DFT results

Compound & Case & Theory & Remark & Result \\
\hline
hydrogenated a-SiC containing 42 atom % H (Si₄₀C₄₄H₆₀ supercell) & reaction Si-C + H2S → Si-SH + H-C of one molecule with one Si-C bond, one representative site: d(Si–C) = 1.88 Å, attacked Si neighbors 4 C, leaving C neighbors 2 H + 2 Si, ∠Si–C–X = 107°, 108°, 111° from this bond & r2SCAN+rVV10 & the glass is a bond-switching model & computed electronic gap of the cell at k = 0 before the gas molecule enters 2.92 eV; computed Eg(Γ) of the cell in the reactant complex 2.92 eV; computed E_LUMO − E_HOMO at Γ for the TS cell 1.94 eV; computed Γ-point band gap of the product supercell 2.96 eV \\
hydrogenated amorphous silicon, with 10% H (modelled as H12Si108) & reaction Si-H + NH3 → Si-NH2 + H2 of one molecule with one Si-H bond, at one 1.5 Å bond picked as typical, with the attacked Si bonded to H at 1.50, Si at 2.33, Si at 2.35 and Si at 2.48 Å, and the leaving H to 1 Si & r2SCAN+rVV10 & a learned potential made the glass; the highest of 2 saddles & computed E_LUMO − E_HOMO at Γ for the TS cell 1.16 eV \\
amorphous LaAlO3 & reaction Al-O + H2S → Al-SH + H-O of one molecule with one Al-O bond, at one 1.8 Å bond picked for a low transition state and for a low product, with the attacked Al bonded to 4 O, and the leaving O to 1 Al and 2 La at angles of 105° and 107° to the bond & PBE0-D3(BJ) on r2SCAN+rVV10 geometries & a learned potential made the glass & computed electronic gap of the cell at k = 0 before the gas molecule enters 6.00 eV \\
amorphous InGaZnO4 & reaction Ga-O + HBr → Ga-Br + H-O of one molecule with one Ga-O bond, at one 1.84 Å bond picked as typical, with the attacked Ga bonded to 4 O, and the leaving O to 2 Ga and 1 Zn at angles of 115° and 122° to the bond & PBE0-D3(BJ) on r2SCAN+rVV10 geometries & a learned potential made the glass & computed electronic gap of the cell at k = 0 before the gas molecule enters 3.34 eV \\